[LAK on r2SCAN geometries] amorphous In-Ga-Zn oxide (In:Ga:Zn = 1:1:2), In atom (bonded to 5 O; to 6 O without the defect; 2.30 Å from the defect) at an O vacancy (charge +2; the missing O was bonded to 4 In; nearest metals In at 2.3 Å, In at 2.4 Å, In at 2.4 Å, Zn at 2.8 Å and In at 3.3 Å) (remark: such values missed their lab check, which had only other elements; a learned potential made the glass; includes a lasting rearrangement of the glass): quadrupole coupling C_Q of ¹¹⁵In = -170 MHz
[rev-vdW-DF2] isolated Pd adatom on the bare RuAl(110) surface (remark: the same calculation in r2SCAN+rVV10 missed its lab check on barriers): hopping diffusion barrier in the easiest direction = 0.449 eV
[B3LYP-D4/C-PCM] H3PO4-induced Si–O bond scission in Si(CH3)(OH)2–OSiH3 (low-k OSG cluster model) in water, 4 additional explicit water molecules, 1 M etchant, associative mechanism (remark: this method missed its lab check): Gibbs energy rise at 25 °C (between the two points that set ωB97M-V's barrier) = 73.8 kJ/mol
[LAK on r2SCAN geometries] amorphous Ga-Zn oxide (Ga:Zn = 2:1), O atom (bonded to 2 Ga and 1 Zn; 2.93 Å from the defect) at interstitial H (charge +1; as a hydroxyl; nearest metals Ga at 2.4 Å, Zn at 2.5 Å, Ga at 2.5 Å, Ga at 2.6 Å and Zn at 3.3 Å) (remark: such values missed their lab check; a learned potential made the glass): quadrupole coupling C_Q of ¹⁷O = 5.00 MHz
[r²SCAN] AsGa (F-43m, no. 216), Be_Ga at the As core of the vacancy-type Frank partial, b = 1/3⟨111⟩, line direction ⟨110⟩, stacking fault on (111), lowest-energy core structure found, one defect per 16.0 Å of dislocation line (remark: this method missed its lab check in Si; includes the potential of a charged line, which depends on the cell): binding energy to the dislocation (positive if they attract, charge -1) = 0.04 eV
[HSE] regular Si-Si bond with added H and F near the interface of Si4O5N2 on Si(001), d_int = 1.0 Å (in Si, from interface #1) (remark: one site in one model; shallow levels aren't counted): stable charge with the Fermi level at the VBM of Si = 2 e, stable charge with the Fermi level at the CBM of Si = 0.00 e
[HSE06 at r2SCAN's lattice] rhombohedral AlLaO3 (R-3c, no. 167), complex of a Hf-for-Al substitution and a N-for-O substitution (HfAl–NO), charge 0, C1 symmetry, local vibrational mode: the only one found about its light atoms, an asymmetric Al-N-Hf stretch (remark: its lab check passed, but had no case like this; the structure changed as it relaxed): harmonic wavenumber = 970 cm-1
[r2SCAN with half a core hole] amorphous In-Ga-Zn-O (In:Ga:Zn = 2:1:2), O atom (neighbours Zn at 1.97 Å (which has 4 O), In at 2.05 Å (4 O), In at 2.17 Å (6 O), Zn at 2.44 Å (5 O); 2.22 Å from the defect) at an O vacancy (charge +2; the missing O was bonded to 2 In, 1 Ga and 1 Zn; nearest metals Zn at 2.0 Å, Ga at 2.5 Å, In at 2.6 Å, In at 2.7 Å and Ga at 2.8 Å), convolved with a 1 eV broadening function, energies calibrated on the observed peak of ZnO (remark: not checked against measurements; a learned potential made the glass): peak cross-section of the O K-edge absorption (the only peak) = 1.02 Mb
[GGA-PBEsol] CoSi (P2_13, no. 198), B20 structure, shear strain on (001) in the [110] direction, with all other stresses relaxed: true shear stress (at 21% shear strain) = 21.6 GPa, true shear stress (at 22.8% shear strain) = 22.2 GPa, true shear stress (at 23.6% shear strain) = 22.3 GPa, true shear stress (at 24.1% shear strain) = 22.1 GPa
[r2SCAN on r2SCAN+rVV10 geometries] β-Si3N4(0001) slab terminated by 6.0 OH and 6.0 NH per square nanometer of surface, intact adsorbed AlMe3, surface coverage 0.67 nm⁻² (remark: the surface is metastable, as it has a lower form): shift of the vacuum level by the adsorbate (relative to the adsorbate-free surface) = 0.06 eV
[HSE] 4H-SiC (P63mc), Ge on Si's site next to O on C's site, 4H polytype, charge +1, spin 1/2, on the hexagonal site of C and the quasi-cubic site of Si, about Cs symmetry, nucleus: Si with 4 C at 1.87 to 1.89 Å, 3.09 Å from the atom with the most spin, mean of 2 alike (remark: the isotropic part lacks core polarization): principal ²⁹Si hyperfine value (smallest in size) = -17.1 MHz, principal ²⁹Si hyperfine value (middle in size) = -17.7 MHz, principal ²⁹Si hyperfine value (largest in size) = -20.2 MHz
[PBE0-D3(BJ)//ωB97X-D3(BJ)] dissociative electron attachment to InCl2N(SiMe3)2 in the gas phase yielding the InCl2⁻ anion and the neutral •N(SiMe3)2 radical, hmds: bis(trimethylsilyl)amido (remark: not checked against measurements): thermochemical threshold energy at 0 K = -0.03 eV
[HSE06-D3(BJ) on r2SCAN+rVV10 geometries] monolayer GaSe-type AlSe on a polar monolayer of CuInP2Se6, √3×√3 on 1×1 cells, rotated by 30°, the polar layer strained to fit, the polar layer's dipole away from GaSe-type AlSe, which lies on its side without the Cu (remark: not checked against measurements): electrostatic potential step (vacuum above minus below) = -0.343 V
[HSE] O6Pb2TiZr (R3m, no. 160), Ag-for-Zr substitution (AgZr), μ_i = μ_i(pure element) for every species (remark: a hybrid suits this metal reservoir poorly; not checked against measurements): formation energy with Fermi level in mid gap = 9.39 eV, most stable charge with Fermi level in mid gap = -3 e, formation energy with Fermi level at valence band top (charge +3) = 10.84 eV, formation energy with Fermi level at valence band top (charge -1) = 13.54 eV, formation energy with Fermi level at valence band top (charge -2) = 14.26 eV, formation energy with Fermi level at valence band top (charge -3) = 15.27 eV
[DD-r2SCAN] quartz (O2Si) (P3_221, no. 154), complex of a B-for-Si substitution and a Ge-for-Si substitution (BSi–GeSi), overall spin moment 1 μB when the defect charge is 0, 0 μB when it is -1: transition level above valence band (0/-1) = 3.80 eV, transition level below conduction band (0/-1) = 6.78 eV
[optB88-vdW//rev-vdW-DF2] CH3CH2OH on Mo(110) precovered with 1.7 ethylbenzene molecules per nm², 1.75 nm² cell, PhEt: ethylbenzene (remark: the same calculation in rev-vdW-DF2 missed its lab check on clean surfaces; the search may have missed a lower arrangement of the layer): adsorption energy (negative if bound) = -0.81 eV
[LAK on r2SCAN geometries] amorphous indium-zinc oxide (1:2 In:Zn), O atom (bonded to 1 In and 3 Zn; to 2 In and 2 Zn without the defect; 1.88 Å from the defect) at an O vacancy holding one H (charge +1; as H on metal; the missing O was bonded to 3 In and 2 Zn; nearest metals Zn at 1.9 Å, In at 2.1 Å, In at 2.5 Å, In at 2.7 Å and Zn at 2.7 Å) (remark: such values missed their lab check; a learned potential made the glass): quadrupole coupling C_Q of ¹⁷O = 2.66 MHz
[r2SCAN molecular dynamics] chlorine-modified monolayer MoS2 with 2.9 Cl per nm², recoil ejection of Cl from the surface, 4.789 eV Cl recoil perpendicular to and away from the surface, site 4.29 Å below the outermost atom, 2 Cl–Mo surface bonds, cell area 1.40 nm², 0 K, one run: rise of the Cl (at 125.3 fs) = 3.51 Å, rise of the Cl (at 159.27 fs) = 4.05 Å, rise of the Cl (at 193.25 fs) = 4.54 Å, rise of the Cl (at 227.22 fs) = 5.01 Å, rise of the Cl (at 265.44 fs) = 5.51 Å, rise of the Cl (at 307.9 fs) = 6.03 Å
[PBEsol at r2SCAN's lattice] HfO2 (Pca2_1, no. 29), complex of a Zr-for-Hf substitution and the H interstitial (Zr_Hf–H_i), charge state -1, C1 symmetry: bond length H-Hf (the shortest at the defect) = 1.972 Å
[r²SCAN] cubic SrTiO3 (Pm-3m) with Ta on 3.7% of the Ti sites (6.2×10²⁰ cm⁻³), periodic array of neutral dopants, at the undoped r2SCAN lattice, site symmetry m-3m (remark: not checked against measurements; forms that distort the whole host were lower): mean nearest-neighbor distance of Ta = 1.964 Å, displacement of Ta from the lattice site = 0.00 Å, mean nearest-neighbor distance of the replaced atom in the undoped host = 1.953 Å
[HSE06 ΔSCF on r2SCAN geometries] wurtzite GaN, complex of a B-for-Ga substitution and the Be interstitial (B_Ga–Be_i), charge 0, atom: Be with 2 N at 1.64 to 1.66 Å, 1 B at 2.00 Å and 1 Ga at 2.09 Å, part of the defect (remark: such values missed their lab check, which had only other elements): core-level Be 1s binding-energy shift (relative to Be on Ga's site at charge -1) = -0.16 eV
[binary-encounter-Bethe (BEB) theory on G0W0 levels//ωB97X-D3(BJ)] gaseous TaMe4, name: tetramethyltantalum (remark: not checked against measurements; a structure keeps a stray imaginary mode): electron-impact ionization rate coefficient (Maxwellian electrons, kT = 2 eV) = 1.3e-15 m³/s, electron-impact ionization rate coefficient (Maxwellian electrons, kT = 3 eV) = 7.1e-15 m³/s, electron-impact ionization rate coefficient (Maxwellian electrons, kT = 5 eV) = 3.6e-14 m³/s, electron-impact ionization rate coefficient (Maxwellian electrons, kT = 10 eV) = 1.6e-13 m³/s
[HSE] rutile SnO2 (P42/mnm), vanadium (V, which isn't a vacancy) on Sn's site, charge 0, spin 1/2, about D2h symmetry, nucleus: V with 6 O at 1.95 to 1.97 Å, part of the defect and with the most spin (remark: transition-metal guests' couplings missed their lab check; the orbital term is left out, and may be large): isotropic ⁵¹V hyperfine coupling a = -111 MHz, axial ⁵¹V hyperfine coupling b (A∥ = a + 2b) = -109 MHz
[r2SCAN with HSE06 band edges] cubic AsB, Pb-for-B substitution (PbB) (remark: a further charge may be stable; this method missed its lab check): highest stable charge = 1 e, lowest stable charge = 0.00 e
[ωB97M-V//ωB97X-D3(BJ)] gas-phase dissociative electron attachment e⁻ + Co(CO)(NO)(py) → Co(CO)(py)⁻ + NO, py: pyridine (remark: not checked against measurements; spin-contaminated; a ground state's spin is unsure): thermochemical threshold energy at 0 K = 0.90 eV
[rev-vdW-DF2] adlayer of EtCp on Ir(100), lateral cell area: 1.86 nm² (remark: a forced packing, past saturation): work function (3.2 per nm²) = 3.58 eV, mean Bader charge per adsorbate (3.2 per nm²) = -0.33 e, work function (3.8 per nm²) = 3.67 eV, mean Bader charge per adsorbate (3.8 per nm²) = -0.34 e
[HSE] β-Ga2O3, Pb-for-Ga substitution (PbGa), charge 0, spin 1/2, on the Ga site with 6 O at a mean 2.00 Å, about Cs symmetry, nucleus: Ga with 6 O at 1.92 to 2.08 Å, 6.13 Å from the atom with the most spin, mean of 2 alike (remark: this charge is never the stable one): quadrupole coupling eQVzz/h of ⁶⁹Ga = 8.67 MHz, field-gradient asymmetry η = 0.82, net spin on the atom (in its Voronoi cell) = 0.001 electrons, net s spin on the atom (in its PAW sphere) = 0.001 electrons
[ωB97M-V//ωB97X-D3(BJ)] the gas-phase dissociation MgCp(CF3)⁻ → MgCp⁻ + CF3 (remark: not checked against measurements): dissociation energy at 0 K = 2.45 eV
[r2SCAN+rVV10 on rev-vdW-DF2 geometries] clean rutile TiO2(110), ordered monolayer of the phosphonic acid C11H25O3P (R-PO(OH)2 → RPO3H* + H*, R = undecyl, H* on a surface anion), molecules packed at 5.23 per nm², 2 to a cell (remark: not checked against measurements; sensitive to the slab's thickness; not every molecule is bonded to the surface; protons moved, so the layer isn't quite the equation's product): reaction energy per molecule (from the uncoated surface and the gas, negative if favourable) = -2.92 eV
[r²SCAN] rock-salt NZr, Hf-for-Zr substitution (HfZr) (remark: not checked against measurements): relaxation volume = -0.9 Å³, slope of the formation energy with tensile biaxial strain in the (001) plane = 23 meV/%, slope of the formation energy with tensile strain under uniaxial stress along [100] = 9 meV/%
[ωB97M-V//r2SCAN+rVV10] hydroxyl-terminated α-Al2O3(0001), 15.3 bridging OH per nm², reaction O-H* + (O)2AlEt* → (O)3Al* + C2H6 (later ligand exchange; following O-H* + AlEt3 → O-AlEt2* + C2H6 and then O-H* + O-AlEt2* → (O)2AlEt* + C2H6; the grafted Al is bonded to two O and one OH of the surface), lateral cell area of 1.37 nm² (remark: r2SCAN+rVV10 missed its lab check on barriers): activation barrier = 1.21 eV, reverse barrier (from the adsorbed products) = 1.48 eV
[binary-encounter-Bethe (BEB) theory on G0W0 levels//ωB97X-D3(BJ)] gaseous SO2F2, name: sulfuryl fluoride (remark: not checked against measurements): electron energy at the peak of the ionization cross section = 110 eV